## Mo2TiZrC4 (space group C2/m, #12), (010)-oriented surface, 4.6 Å thick
r²SCAN results
E_surf: 3.1 J/m²

## Ga2Cu4Au5 (space group C2/m, #12), (001)-oriented surface, 9.6 Å thick
r²SCAN results
E_surf: 0.8 J/m²

## InBNP (space group Cm, #8), (010)-oriented surface, 7.5 Å thick
r2SCAN+D3(BJ) results
remark: doubtful: the cells may differ in a second way, such as a distortion that only some of them made, so their differences needn't come from the stated change
E_surf: -0.1 J/m²

## Zr2Hf5N2 (space group C2/m, #12), (010)-oriented surface, 4.4 Å thick
HSE results
remark: doubtful: it includes the strain energy of another functional's geometry
E_surf: 1.6 J/m²

## B19′ PdTi, (010)-oriented surface, 13.6 Å thick
PET-OMat-S (machine-learned potential) results
remark: doubtful
E_surf: 1.6 J/m²

## Sc2SbS (space group R3m, #160), (11-20)-oriented surface, 3.7 Å thick
r²SCAN results
E_surf: 0.8 J/m²

## Ni3Si4 (space group R-3m), (11-20) surface, 9.0 Å film
DFT-LDA results
remark: doubtful: it includes the strain energy of another functional's geometry
E_surf: 1.9 J/m²

## SnSi6C (space group Cm), (010) surface, 9.1 Å film
PET-OMat-S (machine-learned potential) results
E_surf: 0.9 J/m²

## Bi3Te2Se2 (space group C2/m), (001) surface, 14.8 Å film
HSE results
remark: doubtful: it includes the strain energy of another functional's geometry
E_surf: 0.1 J/m²

## HgCu2GeSe2Te2 (space group Fmm2, #42), (110)-oriented surface, 8.9 Å thick
GGA-PBEsol results
E_surf: 0.5 J/m²

## Al5PdCo4 (space group P4/mmm, #123), (101)-oriented surface, 5.5 Å thick
BEEF-vdW results
remark: doubtful: it includes the strain energy of another functional's geometry
E_surf: 2.4 J/m²

## Rh2KP2 (space group I4/mmm, #139), (100)-oriented surface, 7.8 Å thick
HSE results
remark: doubtful: it includes the strain energy of another functional's geometry
E_surf: 1.1 J/m²

## Cu2SrAsSb (space group P4/nmm, #129), (100)-oriented surface, 6.6 Å thick
r²SCAN results
E_surf: 0.7 J/m²

## PuSbTe (space group P4/nmm), (100) surface, 8.5 Å film
GGA-PBEsol results
E_surf: 0.9 J/m²

## MgCdSSe (space group Pmn21), (100) surface, 10.4 Å film
HSE results
E_surf: 0.4 J/m²

## Ta3Zr2Ge4 (space group P21/c, #14), (100)-oriented surface, 13.0 Å thick
GGA-PBEsol results
E_surf: 1.9 J/m²